Computed values

Within HSE06, tetragonal NaAlSe2 (I-42d) is found to have a calculated least direct gap of 3.68 eV.